At the PET-OMat-S (machine-learned potential) level, tetragonal Au6PdCd in No. 139 (P = 6 GPa) (remark: without LO-TO splitting) shows a top zone-centre optical mode of 165 cm^-1.